wurtzite GaN alloyed with Sc at 41.7% of the cation sites, 0 GPa, Ga28Sc20N48 quasirandom supercell, single configuration by r²SCAN (remark: the same calculation in r2SCAN+rVV10 missed its lab check) => ordinary component of the high-frequency dielectric tensor, E ⊥ c 5.80, out-of-plane optical dielectric constant (parallel to c) 5.99
wurtzite AlN with Sc on 33.3% of the cation sites, stress-free, one quasi-random Al32Sc16N48 cell by GGA-PBEsol (remark: the same calculation in r2SCAN+rVV10 missed its lab check) => ordinary component of the high-frequency dielectric tensor, E ⊥ c 5.40, out-of-plane optical dielectric constant (parallel to c) 5.72
wurtzite GaN alloyed with Gd at 33.3% of the cation sites, film orientation (0001), +2% biaxial strain, Ga32Gd16N48 simulation cell, one quasi-random structure by DFT-LDA (remark: the same calculation in r2SCAN+rVV10 missed its lab check) => ordinary component of the high-frequency dielectric tensor, E ⊥ c 6.85, out-of-plane optical dielectric constant (parallel to c) 6.83
wurtzite GaN with Lu on 33.3% of the cation sites, (0001) film at 0% biaxial strain, one quasi-random Ga32Lu16N48 cell by r²SCAN+rVV10 (remark: this method missed its lab check) => ordinary component of the high-frequency dielectric tensor, E ⊥ c 5.82, out-of-plane optical dielectric constant (parallel to c) 5.95
wurtzite AlN with 16.7% B on the cation sublattice, the B atoms occupying only every other basal plane, variable-cell relaxation to zero stress, Al40B8N48 supercell by DFT-LDA (remark: the same calculation in r2SCAN+rVV10 missed its lab check) => ordinary component of the high-frequency dielectric tensor, E ⊥ c 4.64, out-of-plane optical dielectric constant (parallel to c) 4.79
wurtzite GaN alloyed with Gd at 8.33% of the cation sites, film orientation (0001), +1% biaxial strain, Ga44Gd4N48 simulation cell, one quasi-random structure by GGA-PBEsol (remark: the same calculation in r2SCAN+rVV10 missed its lab check) => ordinary component of the high-frequency dielectric tensor, E ⊥ c 6.24, out-of-plane optical dielectric constant (parallel to c) 6.34
wurtzite ZnO alloyed with Mg at 66.7% of the cation sites, film orientation (0001), +2% biaxial strain, Mg32Zn16O48 simulation cell, one quasi-random structure by r²SCAN+rVV10 (remark: this method missed its lab check) => ordinary component of the high-frequency dielectric tensor, E ⊥ c 3.20, out-of-plane optical dielectric constant (parallel to c) 3.28
wurtzite Al0.67Sc0.33N with Ca on 2.08% of the cation sites and Si on 2.08% of the cation sites, stress-free, one quasi-random Al30Sc16SiCaN48 cell by r²SCAN (remark: the same calculation in r2SCAN+rVV10 missed its lab check) => ordinary component of the high-frequency dielectric tensor, E ⊥ c 4.97, out-of-plane optical dielectric constant (parallel to c) 5.20
wurtzite-structure Zn0.67Mg0.33O with 8.33% cation-site occupancy by indium and 4.17% charge-compensating metal-site vacancies, 0 GPa, Zn26Mg16In4O48 quasirandom supercell, single configuration by r²SCAN+rVV10 (remark: this method missed its lab check) => ordinary component of the high-frequency dielectric tensor, E ⊥ c 3.69, out-of-plane optical dielectric constant (parallel to c) 3.78
wurtzite GaN with Li on 8.33% of the cation sites and Si on 16.7% of the cation sites, stress-free, one quasi-random Ga36Si8Li4N48 cell by GGA-PBEsol (remark: the same calculation in r2SCAN+rVV10 missed its lab check) => ordinary component of the high-frequency dielectric tensor, E ⊥ c 5.56, out-of-plane optical dielectric constant (parallel to c) 5.72
wurtzite Ga0.75Sc0.25N alloyed with La at 16.7% of the cation sites, 0 GPa, Ga28Sc12La8N48 quasirandom supercell, single configuration by r²SCAN (remark: the same calculation in r2SCAN+rVV10 missed its lab check) => ordinary component of the high-frequency dielectric tensor, E ⊥ c 6.35, out-of-plane optical dielectric constant (parallel to c) 6.43
wurtzite Al0.67Sc0.33N alloyed with Gd at 16.7% of the cation sites, 0 GPa, Al24Sc16Gd8N48 quasirandom supercell, single configuration by GGA-PBEsol (remark: the same calculation in r2SCAN+rVV10 missed its lab check) => ordinary component of the high-frequency dielectric tensor, E ⊥ c 6.04, out-of-plane optical dielectric constant (parallel to c) 6.29